{"compound": "Cd3Hg2Se2Te3", "space_group": "Cm, no. 8", "method": "GGA-PBEsol", "bulk elastic modulus [GPa]": 45}